First-principles data

Q: What does PBEsol on rescaled r²SCAN geometries give for a freestanding 1.17-nm-thick (001)-oriented thin film of MoSi2 (molybdenum disilicide) (I4/mmm) (9 atomic layers, both faces Si-terminated and cut 1.29 Å above the next Mo layer, with 9.7 Cl atoms/nm² adsorbed in an ordered layer on the top face) (remark: not checked against measurements; the adsorbed atoms are so close that they probably repel and overlap)?
A: The adsorption energy per Cl atom (against ½ Cl2, negative if bound, without zero-point energy) is -2.07 eV.

Q: What does r2SCAN give for a freestanding 0.63-nm-thick (100)-oriented thin film of Mo (molybdenum) (Im-3m) (4 atomic layers, with 10.1 Cl atoms/nm² adsorbed in an ordered layer on the top face) (remark: not checked against measurements; the adsorbed atoms are so close that they probably repel and overlap; for the clean film: magnetic here, unlike the bulk, perhaps spuriously)?
A: The adsorption energy per Cl atom (against ½ Cl2, negative if bound, without zero-point energy) is -2.92 eV.

Task: estimate the RPBE on rescaled r²SCAN geometries result for a free-standing 0.63 nm thick (110) film of RuAl (Pm-3m) (3 atomic layers, with 7.9 Cl atoms/nm² adsorbed in an ordered layer on the top face) (remark: not checked against measurements; the adsorbed atoms are so close that they probably repel and overlap).
Answer: adsorption energy per Cl atom (against ½ Cl2, negative if bound, without zero-point energy) -1.55 eV

Task: estimate the PBEsol on rescaled r²SCAN geometries result for a freestanding 0.61-nm-thick (110)-oriented thin film of NiAl (nickel monoaluminide) (Pm-3m) (3 atomic layers, with 8.6 Cl atoms/nm² adsorbed in an ordered layer on the top face) (remark: not checked against measurements; the adsorbed atoms are so close that they probably repel and overlap).
Answer: adsorption energy per Cl atom (against ½ Cl2, negative if bound, without zero-point energy) -1.77 eV

Q: What does RPBE on rescaled r²SCAN geometries give for a freestanding 0.68-nm-thick (110)-oriented thin film of Ir (iridium) (Fm-3m) (5 atomic layers, with 9.5 Cl atoms/nm² adsorbed in an ordered layer on the top face) (remark: not checked against measurements; the adsorbed atoms are so close that they probably repel and overlap)?
A: The adsorption energy per Cl atom (against ½ Cl2, negative if bound, without zero-point energy) is -1.21 eV.

Task: estimate the RPBE on rescaled r²SCAN geometries result for a freestanding 0.64-nm-thick (110)-oriented thin film of IrAl (Pm-3m) (3 atomic layers, with 7.9 Cl atoms/nm² adsorbed in an ordered layer on the top face) (remark: not checked against measurements; the adsorbed atoms are so close that they probably repel and overlap).
Answer: adsorption energy per Cl atom (against ½ Cl2, negative if bound, without zero-point energy) -1.36 eV

Q: What does r2SCAN give for a freestanding 0.84-nm-thick (001)-oriented thin film of NiSi (nickel monosilicide) (Pnma) (12 atomic layers, both faces Si-terminated and cut 0.59 Å above the next Ni layer, with 5.9 Cl atoms/nm² adsorbed in an ordered layer on the top face) (remark: not checked against measurements)?
A: The adsorption energy per Cl atom (against ½ Cl2, negative if bound, without zero-point energy) is -2.45 eV.

Q: What does RPBE on rescaled r²SCAN geometries give for a freestanding 0.64-nm-thick (0001)-oriented thin film of Ru (ruthenium) (P6_3/mmc) (3 atomic layers, with 7.9 Cl atoms/nm² adsorbed in an ordered layer on the top face) (remark: not checked against measurements; the adsorbed atoms are so close that they probably repel and overlap)?
A: The adsorption energy per Cl atom (against ½ Cl2, negative if bound, without zero-point energy) is -1.23 eV.

Task: estimate the r²SCAN on rescaled PBEsol geometries result for a freestanding 0.8-nm-thick (110)-oriented thin film of CoAl (cobalt aluminide) (Pm-3m) (4 atomic layers, with 8.9 Cl atoms/nm² adsorbed in an ordered layer on the top face) (remark: not checked against measurements; the adsorbed atoms are so close that they probably repel and overlap).
Answer: adsorption energy per Cl atom (against ½ Cl2, negative if bound, without zero-point energy) -1.81 eV

Task: estimate the RPBE on rescaled r²SCAN geometries result for a freestanding 0.64-nm-thick (001)-oriented thin film of TiSi2 (titanium disilicide) (Fddd) (with a the shortest axis and c the longest, 3 atomic layers, with 5.1 Cl atoms/nm² adsorbed in an ordered layer on the top face) (remark: not checked against measurements).
Answer: adsorption energy per Cl atom (against ½ Cl2, negative if bound, without zero-point energy) -2.30 eV

Q: What does r2SCAN give for a freestanding 0.61-nm-thick (100)-oriented thin film of Al3Sc (scandium trialuminide) (Pm-3m) (3 atomic layers, both faces Al-terminated, with 6 Cl atoms/nm² adsorbed in an ordered layer on the top face) (remark: not checked against measurements)?
A: The adsorption energy per Cl atom (against ½ Cl2, negative if bound, without zero-point energy) is -2.55 eV.

Q: What does PBEsol on rescaled r²SCAN geometries give for a freestanding 0.64-nm-thick (100)-oriented thin film of TiN (titanium nitride) (Fm-3m) (3 atomic layers, with 5.6 Cl atoms/nm² adsorbed in an ordered layer on the top face) (remark: not checked against measurements)?
A: The adsorption energy per Cl atom (against ½ Cl2, negative if bound, without zero-point energy) is -2.02 eV.

Task: estimate the RPBE on rescaled r²SCAN geometries result for a freestanding 1.15-nm-thick (111)-oriented thin film of Al (aluminum) (Fm-3m) (5 atomic layers, with 7.3 Cl atoms/nm² adsorbed in an ordered layer on the top face) (remark: not checked against measurements; the adsorbed atoms are so close that they probably repel and overlap).
Answer: adsorption energy per Cl atom (against ½ Cl2, negative if bound, without zero-point energy) -1.27 eV